Calculated properties

lacunar spinel GaTi4S8 by DFT-r2SCAN => shortest Ga–S distance 2.29 Å, shortest Ti–S distance 2.37 Å